compound & system & functional & remark & result \\
\hline
clean In0.5Ga0.5As(110) & surface Ga atom (bonded to 3 As, and to 2 O of the adsorbate; 2.1 Å below the adsorbate-free surface's top heavy atom) beside reacted O3 (split into O2 (on As and Ga) and O (on As and Ga)), coverage 0.69 per nm² & HSE06 ΔSCF on r²SCAN+rVV10 geometries & its lab check passed, but had no case like this; the alloy is an ordered stand-in; other products may be lower & Ga 2p3/2 core-level shift with respect to the substrate line 0.19 eV \\
beta-Ga2O3 (010) (clean surface) & surface Ga atom (bonded to 3 O, and to O of the adsorbate; 0.2 Å below the adsorbate-free surface's top heavy atom; one of 2 alike) beside intact adsorbed Mo(CO)6, coverage 0.73 per nm² & HSE06 ΔSCF on r²SCAN+rVV10 geometries & its lab check passed, but had no case like this; the surface is metastable, as it has a lower form & Ga 2p3/2 core-level shift with respect to the substrate line -0.06 eV \\
β-Si3N4(10-10) (4.5 NH2/nm², 4.5 NH/nm²) & Ga atom (bonded to 3 C, and to N of the surface) of intact adsorbed GaMe3, coverage 0.76 per nm² & r²SCAN ΔSCF on r²SCAN+rVV10 geometries & not checked against measurements & ΔBE(Ga 2p3/2) relative to Ga bonded to 3 C in GaMe3(g) -2.74 eV; initial-state Ga 2p3/2 binding energy shift vs. Ga bonded to 3 C in gas-phase GaMe3 -1.54 eV; gallium 2p3/2 core-level shift, final-state component, relative to Ga bonded to 3 C in gaseous trimethylgallium (TMGa) -1.20 eV \\
a-InGaZnO4 with OH coverage of 6.9 nm⁻² & surface Ga atom (bonded to 4 O, and to O of the adsorbate; 2.2 Å below the adsorbate-free surface's top heavy atom) beside the adsorbed product of the step O-InCl2* + H2O → O-InCl(OH)* + HCl (earlier: InCl3 monomer binds at O-H and loses Cl as HCl), coverage 0.86 per nm² & PBEsol ΔSCF on r²SCAN+rVV10 geometries & its lab check passed, but had no case like this; one small patch, and a learned potential made the glass; the surface is metastable, as it has a lower form; the product may have lower forms & Ga 2p3/2 core-level shift with respect to the substrate line 0.06 eV \\
clean GaN(10-10) & surface Ga atom (bonded to 3 N, and to Cl of the adsorbate; 0.1 Å below the adsorbate-free surface's top heavy atom) beside reacted AlMe2Cl (split into CH3AlCl (on Ga and N) and CH3 (on Ga)), coverage 1.01 per nm² & HSE06 ΔSCF on r²SCAN+rVV10 geometries & its lab check passed, but had no case like this; other products may be lower & Ga 2p3/2 core-level shift with respect to the substrate line 0.55 eV \\
clean GaAs(110) & surface Ga atom (bonded to 3 As, and to C of the adsorbate; 0.3 Å below the adsorbate-free surface's top heavy atom) beside intact adsorbed MgCp2, coverage 0.74 per nm² & r²SCAN ΔSCF on r²SCAN+rVV10 geometries & its lab check passed, but had no case like this; partly dissociated, with a bond stretched by over 18% & Ga 2p3/2 core-level shift with respect to the substrate line -0.07 eV; Ga 2p3/2 initial-state shift vs. the substrate line -0.28 eV; Ga 2p3/2 XPS shift due to final-state effects, measured from the substrate's own peak 0.21 eV \\